{"compound": "Cs2CuF6", "space_group": "I4/mmm", "method": "r2SCAN+rVV10", "maximum atomic magnetic moment μ_max [μ_B]": 0.52, "saturation magnetization [T]": 0.07, "min(E_non-FM) − EFM [meV per magnetic atom]": 0.0}
{"compound": "monoclinic AlLuCl6", "space_group": "C2/c", "method": "HSE06", "theoretical band-gap energy [eV]": 5.7}
{"compound": "Cs3Pb3Bi", "space_group": "P-1", "method": "r²SCAN", "ΔE vs. competing phases [meV/atom]": 2}
{"compound": "cubic HgPd2Gd", "space_group": "Fm-3m", "method": "r²SCAN", "remark": "the magnetic order is undecided", "maximum atomic magnetic moment μ_max [μ_B]": 7.06, "saturation magnetization [T]": 0.00, "modulus of the electron spin polarization P(EF) [%]": 0.0, "min(E_non-FM) − EFM [meV per magnetic atom]": -4}
{"compound": "monoclinic IrCu2Li2O6", "space_group": "C2/m", "method": "r²SCAN", "maximum atomic magnetic moment μ_max [μ_B]": 0.97, "saturation magnetization [T]": 0.00}
{"compound": "orthorhombic V3O5", "space_group": "Cmcm", "method": "r²SCAN", "formation energy from the elements [eV per atom]": -2.7, "experiment": "V3O5 (P2/c): formation enthalpy = -1933 kJ/mol (298 K)"}
{"compound": "YCoNi2", "space_group": "R-3m", "method": "GGA-PBEsol", "net magnetic moment μ [μ_B/atom]": 0.4}
{"compound": "RbPt2Se3", "space_group": "R-3m", "method": "HSE06", "theoretical band-gap energy [eV]": 1.7}